Computed values

r2SCAN run on Cd2LuSbO6 [C2/m] finished: electron effective mass = 0.26 m₀
PBEsol+D3(BJ) run on SO2 [Aea2], at 6 GPa finished: electron effective mass = 1.70 m₀
rev-vdW-DF2 run on monochlorogermane [Cmc21] finished: electron effective mass = 0.58 m₀
rVV10 run on carbon bisulfide [Cmce] (remark: doubtful) finished: electron effective mass = 0.92 m₀
rev-vdW-DF2 run on Hf2Sn3S4Se6 [P3m1], +1.5% biaxial strain in the (0001) plane, other dimensions held finished: electron effective mass = 0.57 m₀
HSE06 run on barium chromate(VI) [I41/a], at 5 GPa finished: electron effective mass = 3.26 m₀
PBEsol run on WSeTe, free-standing 2D crystal (remark: doubtful) finished: electron effective mass = 0.52 m₀
PBEsol run on K2TeAt6 [I4/m] finished: electron effective mass = 0.49 m₀
PBEsol run on TeSe3O [P1], +1.5% uniaxial strain along [010] (remark: doubtful) finished: electron effective mass = 0.74 m₀
r2SCAN+D3(BJ) run on BaF2 [P63/mmc], at 16 GPa finished: electron effective mass = 0.53 m₀
PBEsol+D3(BJ) run on carbon dioxide [Pbcn] finished: electron effective mass = 0.75 m₀
PBEsol run on ordered Ta1.5Nb0.5O3 [P-1], +2.4% uniaxial strain along [100], other dimensions held (remark: doubtful) finished: electron effective mass = 2.05 m₀
PBEsol+D3(BJ) run on Na2SrSe2 [P-3m1], -1% biaxial strain in the (11-20) plane finished: electron effective mass = 0.22 m₀
LAK run on LaAlHfO5 [C2/c] finished: electron effective mass = 0.66 m₀
r2SCAN run on C26H18Se2 [P-1], at 2 GPa (remark: doubtful) finished: electron effective mass = 5.55 m₀
r2SCAN run on MnGaSi [Pnma] (remark: doubtful) finished: electron effective mass = 0.93 m₀
LDA run on CsNa2AgO2 [I4/mmm] finished: electron effective mass = 0.56 m₀
GLLB-SC run on W2Mo2SSe7 [P3m1], +1.5% biaxial strain in the (0001) plane finished: electron effective mass = 0.66 m₀
PBEsol+D3 run on Cd3Zn2S3Te2 [I-4m2] finished: electron effective mass = 0.10 m₀
PBEsol run on magnesium metagermanate [P4mm], on the lattice of MgTiO3 finished: electron effective mass = 0.15 m₀
rev-vdW-DF2 run on C5N4 [R3c], at 1 GPa finished: electron effective mass = 1.95 m₀
PBEsol run on AgZnNbO4 [I-4], +0.75% biaxial strain in the (001) plane finished: electron effective mass = 0.61 m₀
HSE06 run on Ba4Bi2S [I4/mmm], at 4.5 GPa finished: electron effective mass = 0.25 m₀
PBEsol run on scheelite strontium tungsten oxide [I41/a], +4.5% shear strain between [001] and [100] finished: electron effective mass = 2.95 m₀